Calculated properties

1. Ir(111), with a quarter layer of O in fcc hollows (2×2), surface Ir atom (bonded to 9 Ir, and to Si of the adsorbate; 1.2 Å below the adsorbate-free surface's top heavy atom) beside reacted SiBr4 (split into Br2Si (on Ir and O) and 2 × Br (on Ir)), coverage 0.98 per nm²: r2SCAN on r2SCAN+rVV10 geometries (remark: other products may be lower) Bader charge of Ir (ground state) -0.49 e, Bader charge of Ir (with the core hole, counting its charge) -0.62 e
2. amorphous HfO2 with 6.7 F per nm², intact adsorbed N2H4, coverage 0.84 per nm²: r2SCAN on r2SCAN+rVV10 geometries (remark: one small patch, and a learned potential made the glass; the surface is metastable, as it has a lower form; a bond of the surface opens) shift of the vacuum level by the adsorbate (relative to the adsorbate-free surface) -0.88 eV
3. monoclinic zirconium oxide (P21/c, #14), V_O-Sr_Zr, O site (3 × Zr, 2.05–2.16 Å), q = 0: DFT (r2SCAN) Bader charge of O (one atom 2.4 Å from the defect's centre) -1.29 e, Bader charge of O (one atom 2.5 Å from the defect's centre) -1.29 e, Bader charge of O (mean over 2 atoms 2.6 Å from the defect's centre) -1.35 e, Bader charge of O (one atom 2.7 Å from the defect's centre) -1.34 e, Bader charge of Zr (one atom 2.8 Å from the defect's centre) 2.59 e, Bader charge of O (one atom 3.0 Å from the defect's centre, the lower in value of 2 sorts there) -1.39 e
4. H-passivated Si0.5Ge0.5(100)-2×1 (one H on every dimer atom) after an uptake of 2.4 HF/nm², recoil ejection of SiH2 from the surface, 1.22 nm² cell, 0 K, initial velocity along the outward normal given to the whole SiH2 unit, which is anchored by 2 Si-Ge bonds and whose Si sits 2.95 Å below the top atom: DFT (r2SCAN) (remark: not checked against measurements) frozen-atom removal energy (to take neutral SiH2 far away with every atom frozen) 4.76 eV
5. A-type lanthanum(III) oxide, point defect Br_i, at the lowest point of the migration energy curve: DFT (r2SCAN) (remark: not checked against measurements) relaxation volume (charge +1, Fermi level at the valence band top) 37.6 Å³, relaxation volume (charge +1, Fermi level at the conduction band bottom) 37.9 Å³
6. tantalum trialuminide (TaAl3) (I4/mmm, #139), D0_22, uniaxial-stress compression along [100], lateral stresses relaxed to zero: DFT (r2SCAN) Young's modulus (at small strain) 227 GPa
7. amorphous-phase Al2O3, θ(F) = 7.2 nm⁻², ligand transfer F* + HCOOH → HCOO* + HF, which hands HCOO to a top Al atom (originally bonded to 2 O and 2 F), surface area of 1.11 nm² per cell: r2SCAN+rVV10 (remark: one patch of a glass that a learned potential made; the ligand ends on another atom; the surface is metastable, as it has a lower form) O-Al distance in the product between the atoms that were meant to bond 2.97 Å
8. adsorbate-free anatase TiO2(101), band of the Mo-O stretch of O bonded to Mo (one mode per cell) at the reacting site after the step MoO2Cl* → MoO2* + Cl* (earlier: MoO2Cl2 dissociates at its bond to Cl), in-plane cell area of 1.2 nm²: r2SCAN+rVV10 (remark: not checked against measurements; the product may have lower forms) infrared intensity (per cell, field normal to the surface) 75 km/mol
9. InGaZnO4 (amorphous, surface OH: 6.9 nm⁻²), band of the Ga-O stretch of OH bonded to Ga and In (one mode per cell) at the reacting site after the step O-MoO2Cl* + H2O → O-MoO2(OH)* + HCl (earlier: MoO2Cl2 binds at O-H and loses Cl as HCl), in-plane cell area of 1.2 nm²: DFT (PBEsol) (remark: one small patch, and a learned potential made the glass; the product may have lower forms) mean length of the stretching bonds 1.899 Å
10. scission of surface-bound Al(CH3)3 into surface-bound Al(CH3)2 and CH3 on Ru(0001) predosed with Cl to 5.9 atoms/nm², in-plane cell area 1.02 nm²: RPBE//rev-vdW-DF2 energy of the transition state relative to the gas-phase reactant 0.61 eV
11. thermal ALD of Ti5Si3 on Si/Ti-terminated Ti5Si3(0001) from Ti(N(CH3)2)4, then SiCl4, then H2, doses: 10 Pa for 2 s then 100 Pa for 10 s then 100 Pa for 10 s, with 5 s purges: a mean-field microkinetic model on optB88-vdW//rev-vdW-DF2 (worse than guessing on published processes) (remark: this model missed its lab check; the model has no sink for the precursor's carbon, so any that stays limits growth; some by-products' volatility is assumed; no growth of Ti5Si3, with solid TiCl3 favoured; that may be false, as this functional puts deposition too far uphill) net Si growth per cycle (100 °C) 0.00 atoms/nm², net Ti growth per cycle (100 °C) 0.00 atoms/nm², net Si growth per cycle (200 °C) -0.068 atoms/nm², net Ti growth per cycle (200 °C) -0.11 atoms/nm²
12. wurtzite gallium(III) nitride, O_N-Mn_Ga, charge 0, spin 5/2, about Cs symmetry, nucleus: Ga with 4 N at 1.90 to 1.96 Å, 3.19 Å from the atom with the most spin, mean of 2 alike: PBEsol on HSE06 geometries (remark: the isotropic part lacks core polarization) isotropic ⁶⁹Ga hyperfine coupling a 13.3 MHz, axial ⁶⁹Ga hyperfine coupling b (A∥ = a + 2b) 0.69 MHz
13. HfSiO4 (I41/amd), vanadium (V, which isn't a vacancy) on Hf's site, net spin 1 μB at charge 0 and 2 μB at charge -1: DFT (r2SCAN) (remark: such energies were too low in their lab check) vertical emission energy if radiative (electron capture at charge 0) 2.62 eV, vertical photoionization energy (electron release from charge -1) 4.86 eV, vertical emission energy if radiative (hole capture at charge -1) 1.13 eV, vertical photoionization energy (hole release from charge 0) 3.37 eV
14. zincblende gallium(III) phosphide (F-43m, #216), Zn_Ga-O_P, charge -1, spin 1/2, about Cs symmetry, nucleus: Ga with 4 P at 2.36 to 2.37 Å, 3.94 Å from the atom with the most spin: PBEsol on HSE06 geometries (remark: this charge is never the stable one; the isotropic part lacks core polarization) isotropic ⁶⁹Ga hyperfine coupling a 96.1 MHz, axial ⁶⁹Ga hyperfine coupling b (A∥ = a + 2b) 4.22 MHz
15. Ti2AlC (P63/mmc, #194), point defect Ge_Al: DFT (r2SCAN) Bader charge of Ge -1.38 e, magnetic moment of Ge 0 μB, relaxation volume -2.4 Å³, shortest Ge-Ti distance 2.86 Å, shortest Ge-Al distance 3.11 Å
16. CH3C(O)CHCCH2* dissociation into CH3C(O)CHCCH* + H* on ScSi(010) (Sc/Si termination, c < a < b setting): harmonic transition-state theory on r2SCAN+rVV10//rev-vdW-DF2 (remark: the same calculation in rev-vdW-DF2 missed its lab check on barriers) log10 of the forward rate constant in s⁻¹ (200 °C) 4.3, log10 of the forward rate constant in s⁻¹ (300 °C) 5.9, log10 of the forward rate constant in s⁻¹ (400 °C) 6.9, log10 of the backward rate constant in s⁻¹ (300 °C, per site at unit coverages) 4.6, log10 of the reaction probability per collision from the gas (300 °C) 0.0
17. wurtzite AlN (P63mc), Si on Al's site next to a vacancy of N, charge 0, C3v symmetry, atom: the defect's Si, with 3 N as neighbours: DFT (r2SCAN) single-atom (Einstein) wavenumber (stiffest axis, with all other atoms held) 442 cm-1, single-atom (Einstein) wavenumber (middle axis, with all other atoms held) 410 cm-1, single-atom (Einstein) wavenumber (softest axis, with all other atoms held) 405 cm-1
18. solid Fe(C6H4N)(C5H5) (C6H4N has SMILES [N-]=C=C1C=CC=C1), molecular crystal, space group P212121, 4 formula units per primitive cell: r2SCAN-D4//rev-vdW-DF2 (remark: the same calculation in rev-vdW-DF2 missed its lab check on differences between like compounds; melting and decomposition are ignored; this method overstates metal-organics' vapor pressures, on average over tenfold) log10 of the vapor pressure in Pa (25 °C) 0.1, log10 of the vapor pressure in Pa (50 °C) 1.2, log10 of the vapor pressure in Pa (100 °C) 3.1, log10 of the vapor pressure in Pa (150 °C) 4.6, sublimation temperature at a vapor pressure of 1 Torr 345 K
19. zirconium mononitride (ZrN) (Fm-3m, #225), sheared along [001] on (110), cell otherwise free to relax: DFT (r2SCAN) (remark: not checked against measurements; approximate; only a few wavevectors were tested) true stress at the first instability (by a soft phonon) 47.6 GPa, engineering shear strain at the first instability 34.5 %
20. amorphous In-Ga oxide (In:Ga = 1:1), In atom (bonded to 5 O; 3.78 Å from the defect) at interstitial H (charge -1; as a hydroxyl; nearest metals Ga at 2.3 Å, Ga at 2.6 Å, In at 2.6 Å, Ga at 2.7 Å and In at 2.7 Å): DFT (r2SCAN) (remark: such values missed their lab check, which had only other elements; a learned potential made the glass; metals trap two of the electrons, and in HSE06 such forms are almost never as stable as charge +1; includes a lasting rearrangement of the glass) quadrupole coupling C_Q of ¹¹⁵In 189 MHz, field-gradient asymmetry η 0.68
21. ordered Hf0.5Zr0.5O2 (Pc, #7), V_O-Si_Hf, O position, neighbour shell 2 Hf + 1 Zr averaging 2.11 Å, spin moment 0 μB at q = +2, 1 μB at q = +1: r2SCAN + one-dimensional multiphonon theory with HSE06 coupling (remark: one charge is never the lowest (negative U); from an extrapolated curve; near or past the s-wave limit, so it only shows fast capture; such values missed their lab check badly, and real capture can be far faster) direct multiphonon capture cross-section at 300 K (electron capture at charge +2) 5.3e-13 cm²
22. Ag-decorated coherent Ir(111)/Ru(0001) interface, 0.77 nm² of interface per solute atom, supercell with 1:1 surface cells, rotation angle 0°, in-plane strains in Ru of 0.5% and 0.5%: DFT (r2SCAN) (remark: this method missed its lab check; an idealized interface, with no sites tried inside the Ru; the conductor would break within itself first) Rice-Wang change in the work of separation per solute atom (negative if embrittling) (solute on the Ir fracture surface) -1.33 eV, change in the work of separation per area (solute on the Ir fracture surface) -0.28 J/m²
23. TiC(001)/P4mm-BaTiO3(001)/TiC(001) capacitor under short-circuit boundary conditions, 17 cation layers, BaO-ended, NaCl-structure TiC strained to fit the film, sharp single-domain model: self-consistent HSE06 on r2SCAN+rVV10 geometries (remark: not checked against measurements; the electrode is strained by up to 8.2%; carriers spilled into the film in r2SCAN+rVV10, so barriers and fields reflect a pinned band edge, not the interface; a hybrid is unreliable in the metal) out-of-plane electric field in the film (negative if it opposes the polarization) 2.1 MV/cm
24. TiSi (Pnma), Ar migration by the interstitial mechanism: RPBE on rescaled r2SCAN geometries (remark: not checked against measurements; the small cell strains the interstitial, raising its energy; the small cell strains the saddle, raising its energy; the barrier for three-dimensional diffusion is at rougher settings; one hop wasn't confirmed by a DFT saddle, so a barrier may be higher) migration barrier for diffusion in three dimensions (without zero-point energy) 1.96 eV, migration barrier for diffusion in three dimensions (with zero-point energy from r2SCAN) 1.95 eV
25. amorphous Ga-Zn-O with Ga:Zn = 2:1, O atom (bonded to 2 Ga and 1 Zn; 2.64 Å from the defect) at interstitial H (charge -1; as a hydroxyl; nearest metals Ga at 2.4 Å, Ga at 2.4 Å, Ga at 2.6 Å, Ga at 2.9 Å and Ga at 3.0 Å): DFT (r2SCAN) (remark: such values missed their lab check; a learned potential made the glass; metals trap two of the electrons; includes a lasting rearrangement of the glass) quadrupole coupling C_Q of ¹⁷O 4.68 MHz, field-gradient asymmetry η 0.34
26. W diffusion along the coincidence interface of Ru(0001) with two sheets of graphene, matched at 13:16 surface cells, rotated by 13.9°, graphene strained by -1% and -1%: r2SCAN+rVV10 (remark: the same calculation in r2SCAN missed its lab check; an idealized interface) energy of the substitutional W above the most stable state of W there 0.00 eV, energy of the pair of substitutional W and a vacancy on Ru sites above the most stable state of W there 1.19 eV
27. cubic scandium(III) oxide (Ia-3, #206), Mg_Sc-F_O, most favourable atomic arrangement for each defect charge: hybrid DFT (HSE06) (remark: not checked against measurements) change in formation energy at a hydrostatic volume change of -1.5% (charge 0) -18 meV, change in formation energy at a hydrostatic volume change of +1.5% (charge 0) 12 meV, change in formation energy at -2% biaxial strain in the (001) plane in the most favourable orientation (charge 0) -57 meV, change in formation energy at +2% biaxial strain in the (001) plane in the most favourable orientation (charge 0) -9 meV, change in formation energy at -1% strain under uniaxial stress along [110] in the most favourable orientation (charge 0) -12 meV, change in formation energy at +1% strain under uniaxial stress along [110] in the most favourable orientation (charge 0) -6 meV
28. α-cristobalite SiO2(101) with a single-silanol density of 4.9 nm⁻², band of the O-H stretch of hydrogen-bonded OH bonded to Si (one mode per cell) at the reacting site after the step O-H* + MoCl5 → O-MoCl4* + HCl, in-plane cell area of 1.6 nm²: r2SCAN+rVV10 (remark: such values missed their lab check in r2SCAN+rVV10; the product may have lower forms; rough for a hydrogen-bonded group) anharmonic wavenumber (Morse estimate) 3411 cm-1
29. polar orthorhombic (Pca21) ZrO2 with Ca on 3.12% of the cation sites and W on 3.12% of the cation sites, fully relaxed Zr30CaWO64 supercell, one special quasi-random structure: DFT (PBEsol) (remark: not checked against measurements) lattice constant a 5.260 Å, lattice constant b 5.054 Å, lattice constant c 5.077 Å
30. bare (100) face of MgO, C atom (in C4F5; bonded to 2 C and F; C-C 1.37 to 1.40 Å, C-F 1.42 Å) of reacted hexafluorobutadiene (split into C4F5 (on Mg and O) and F (on Mg)), coverage 0.71 × 10¹⁴ cm⁻²: HSE06 ΔSCF on r2SCAN+rVV10 geometries (remark: its lab check passed, but had no case like this; other products may be lower) core-level C 1s binding energy (from the vacuum level of the adsorbate-free surface, calibrated to one measured line) 290.98 eV
31. polar orthorhombic (Pca21) ZrO2 with Lu on 6.25% of the cation sites and compensating vacancies on 1.56% of the O sites, clamped to the polar phase's (001) plane at -2% biaxial strain, in its own lowest orientation, one quasi-random Zr30Lu2O63 cell: DFT (r2SCAN) (remark: not checked against measurements) energy relative to the polar Pca21 film -23.8 meV per formula unit
32. amorphous In-Ga-O with In:Ga = 3:1, O atom (bonded to 1 In and 2 Ga; 3.87 Å from the defect) at an O vacancy with one H 3.6 Å away (charge -1; as H on metal; the missing O was bonded to 3 In and 1 Ga; the metals nearest to the vacant site are Ga at 1.3 Å, In at 1.7 Å, In at 2.6 Å, In at 2.6 Å and In at 3.7 Å): HSE06 on r2SCAN geometries (remark: such values missed their lab check; a learned potential made the glass; metals trap two of the electrons, and in HSE06 such forms are almost never as stable as charge +1) quadrupole coupling C_Q of ¹⁷O 6.03 MHz